{"formula": "ditungsten carbide (W₂C)", "sg": "P3̄1m", "case": "Si impurity, element-rich limits at μi = μi(pure element) or where a vacancy formation energy reaches zero, other compounds neglected", "xc": "r2SCAN", "remark": "not checked against measurements", "Q_int (equilibrium, W-rich, from the most stable site) [eV]": 3.44, "Q_int (equilibrium, C-rich, from the most stable site) [eV]": 3.49}
{"formula": "amorphous InGaZnO₄ generated with a cooling rate of 3 K/ps", "case": "H atom (neighbours Zn at 1.77 Å (which has 4 O), Ga at 2.09 Å (4 O); nearest O at 2.22 and 2.26 Å) with the most spin in its sphere at interstitial H (charge 0; as H on metal; nearest metals Zn at 1.8 Å, Ga at 2.1 Å, Ga at 2.4 Å, Ga at 2.6 Å and Ga at 3.3 Å)", "xc": "HSE06 on r2SCAN geometries", "remark": "a learned potential made the glass; the structure isn't a minimum in HSE06; this form is never the stable one in HSE06", "¹H isotropic hyperfine parameter a [MHz]": 1036, "A_min(¹H) (hyperfine principal value of smallest magnitude) [MHz]": 1034, "¹H HFCC (intermediate-magnitude principal component) [MHz]": 1036, "principal value of A(¹H) with the largest magnitude [MHz]": 1040}
{"formula": "surface reaction CH₃OH(ads) → CH₃(ads) + OH(ads) on CO-covered Rh(111) (9.9 CO per nm²)", "case": "1.01 nm² of surface per periodic cell", "xc": "r2SCAN+rVV10//rev-vdW-DF2", "remark": "not checked against measurements; the slab's lower magnetic state isn't used", "energy change of the surface reaction, each species adsorbed on its own [eV]": 0.45}
{"formula": "tantalum arsenide (TaAs)", "sg": "I4₁md", "case": "freestanding 0.67 nm (112) film, asymmetric slab of 6 atomic layers, Ta-terminated top surface, T = 300 K, transport along [111̄]", "xc": "RPBE on rescaled r2SCAN geometries", "remark": "not checked against measurements; functionals differ widely on its moments", "ballistic conductance per unit width for a Fermi level shift of -0.2 eV [G₀/nm]": 2.65, "ballistic conductance per unit width for a Fermi level shift of -0.1 eV [G₀/nm]": 2.58, "ballistic conductance per unit width for a Fermi level shift of +0.1 eV [G₀/nm]": 2.29, "ballistic conductance per unit width for a Fermi level shift of +0.2 eV [G₀/nm]": 3.13}
{"formula": "(2×2)-O/Ru(0001) (0.25 ML, hcp hollow)", "case": "C atom (bonded to H, 2 C and Ru; one of 9 alike) of intact adsorbed RuCp2, surface coverage 0.99 nm⁻²", "xc": "RPBE ΔSCF on r2SCAN+rVV10 geometries", "remark": "its lab check passed, but had no case like this; the hole is probably overscreened in this small cell; a charge-transfer final state, so the main line may lie higher", "C 1s BE (vs. EF, one-point calibration to experiment) [eV]": 284.90}
{"formula": "electron-impact ion-pair formation from gas-phase MgI(OH) giving Mg(OH)⁺ and I⁻", "xc": "CCSD(T)//ωB97X-D3(BJ)", "remark": "not checked against measurements", "reaction threshold energy from thermochemistry at 0 K [eV]": 7.87}
{"formula": "alpha-GeSe", "sg": "Pnma", "case": "N on Se's site", "xc": "HSE06", "remark": "not checked against measurements", "minimum stable charge state [e]": -1}
{"formula": "reaction HCl* + O* → OH* + Cl* on Ni/Si-terminated NiSi(111) precovered with 10.4 O per nm²", "case": "1.16 nm² of surface per periodic cell", "xc": "harmonic transition-state theory on r2SCAN+rVV10//rev-vdW-DF2", "remark": "the same calculation in rev-vdW-DF2 missed its lab check on clean surfaces' barriers; the surface itself rearranges; the layer rearranges into a lower form than its reference; an adsorbed state may be short-lived; the layer has a lower arrangement that the search missed; the layer rearranges into a higher form than its reference, and a lower one may exist; the search may have missed a lower arrangement of the layer; may include a further rebuilding of the surface", "log10 of the reverse reaction rate per site in s⁻¹ at unit coverages and 300 °C": 6.8}